Task: estimate the rev-vdW-DF2 result for the band of the torsion of OH bonded to Mo (mixed with the bend of OH bonded to Mo; the higher in wavenumber of 2 such; one mode per cell) at the reacting site after the step O-MoCl3(OH)* + H2O → O-MoCl2(OH)2* + HCl (earlier: MoCl5 binds at O-H and loses Cl as HCl, then H2O replaces the grafted group's Cl with OH, releasing HCl) on α-cristobalite SiO2(101) surface with 4.9 single silanol groups per nm² (cell area 1.6 nm²) (remark: such values missed their lab check in r2SCAN+rVV10; the product may have lower forms; less sure, as it couples to atoms that were held).
Answer: harmonic vibrational wavenumber ν̃ 766 cm⁻¹

Task: estimate the rev-vdW-DF2 result for the band of the Al-N stretch of NH2 bonded to Al and Hf (one mode per cell) at the reacting site before the step N-H* + N-Hf(NH2)3* → (N)2Hf(NH2)2* + NH3 (earlier: HfCl4 binds at N-H and loses Cl as HCl, then NH3 replaces the grafted group's Cl with NH2, releasing HCl (three times)) on (10-10) surface of AlN with one NH2 group bonded to each outermost aluminum and one hydrogen atom to each outermost nitrogen (cell area 0.9 nm²).
Answer: harmonic vibrational wavenumber ν̃ 659 cm⁻¹

Q: What does rev-vdW-DF2 give for the band of the O-H stretch of hydrogen-bonded OH bonded to two Hf (the higher in wavenumber of 2 such; one mode per cell) at the reacting site after the step O-H* + Si(nPr)Cl3 → O-Si(nPr)Cl2* + HCl on hydroxylated monoclinic HfO2(-111), with 2.3 terminal OH and 2.3 bridging OH per nm² (1.3 nm² cell) (remark: such values missed their lab check in r2SCAN+rVV10; the product may have lower forms)?
A: The harmonic vibrational wavenumber ν̃ is 3224 cm⁻¹.

Q: What does rev-vdW-DF2 give for the band of the symmetric C-H stretch of CH2 bonded to two C (one mode per cell) at the reacting site after the step N-H* + Ru(EtCp)(dmpd) → N-Ru(EtCp)* + Hdmpd (dmpd = 2,4-dimethylpentadienyl) on β-Si3N4(0001) with 6.0 NH2 and 6.0 NH per nm² (1.5 nm² cell) (remark: such values missed their lab check in r2SCAN+rVV10; the product may have lower forms)?
A: The harmonic vibrational wavenumber ν̃ is 2896 cm⁻¹.

Q: What does r2SCAN+rVV10 give for the band of the Si-H stretch of SiH bonded to Ge and two Si (one mode per cell) at the reacting site after the step SiH3CH3(g) → SiH2CH3* + H* (at two bonded surface atoms (bare Ge and bare Ge)) on otherwise H-covered Si(110) (1.3 nm² cell) (remark: the product may have lower forms)?
A: The harmonic vibrational wavenumber ν̃ is 2147 cm⁻¹, the anharmonic wavenumber estimated from a Morse potential is 2067 cm⁻¹ and the ν̃_harm with H replaced by ²H is 1544 cm⁻¹.

Q: What does r2SCAN+rVV10 give for a loss peak (mostly the antisymmetric deformation of CH3 bonded to N) in the infrared difference spectrum (after less before, reacting groups only, field normal to the surface, 20 cm-1 line width) of the step NMe2* → NMe* + CH3* (earlier: NMe2 is adsorbed alone) on clean (110) surface of molybdenum (cell area 1.1 nm²) (remark: such values missed their lab check in r2SCAN+rVV10; the product may have lower forms)?
A: The harmonic vibrational wavenumber ν̃ is 1477 cm⁻¹.

Task: estimate the r2SCAN+rVV10 result for the band of the bend of OH bonded to Ga and In (mixed with the bend of OH bonded to two Zn; the 3rd highest in wavenumber of 4 such; one mode per cell) at the reacting site before the step O-H* + MoO2Cl2 → O-MoO2Cl* + HCl on a-InGaZnO4 with 6.9 surface OH sites per nm² (cell area 1.2 nm²) (remark: such values missed their lab check in r2SCAN+rVV10; one small patch, and a learned potential made the glass).
Answer: harmonic vibrational wavenumber ν̃ 800 cm⁻¹ and ν̃_harm with H replaced by ²H 589 cm⁻¹

Task: estimate the PBEsol at r2SCAN's lattice result for V_P-Be_In in zincblende InP (F-43m) (charge +2, C3v symmetry, local vibrational mode: the 3rd highest of 4 found about its light atoms, in a phonon gap) (remark: its lab check passed, but had no case like this; the defect has a further local mode, which wasn't calculated; further local modes may be missing).
Answer: harmonic wavenumber for a supercell of 64 lattice sites with single-k-point sampling 250 cm⁻¹

Q: What does DFT-r2SCAN give for Ca on Ga's site next to interstitial F in wurtzite GaN (P63mc) (charge -2, Cs symmetry, local vibrational mode: the 3rd highest of 8 found about its light atoms, mostly of atoms other than the defect's F) (remark: further local modes may be missing)?
A: The ω_harm is 788 cm⁻¹.

Task: estimate the r2SCAN+rVV10 result for the band of the antisymmetric C-H stretch of CH3 bonded to N (2 modes per cell) at the reacting site after the step NMe2* → NMe* + CH3* (earlier: NMe2 is adsorbed alone) on clean (0001) surface of ruthenium (cell area 1.0 nm²) (remark: such values missed their lab check in r2SCAN+rVV10; the product may have lower forms).
Answer: intensity-weighted mean harmonic frequency 3062 cm⁻¹, anharmonic wavenumber estimated from a Morse potential 2929 cm⁻¹ and ν̃_harm with H replaced by ²H 2269 cm⁻¹

Task: estimate the rev-vdW-DF2 result for the band of the rock of CH3 bonded to Si (mixed with the wag of SiH2 bonded to C and Ge; 2 modes per cell) at the reacting site after the step SiH3CH3(g) → SiH2CH3* + H* (at the two atoms of one dimer (bare Ge and bare Ge)) on (2×1) reconstruction of clean Ge(001) (cell area 2.6 nm²) (remark: the product may have lower forms).
Answer: intensity-weighted mean harmonic frequency 831 cm⁻¹